* beta-ZrMo2O8, -1% uniaxial strain along [100]: PBE strain energy per atom 0.323 meV atom⁻¹, σ (uniaxial, tension positive) -0.766 GPa
* γ-CuI (F-43m), -2% biaxial strain in the (111) plane: PET-MAD-S 1.6 (machine-learned potential) strain energy per atom 5.856 meV atom⁻¹, mean biaxial stress (tension positive) -1.703 GPa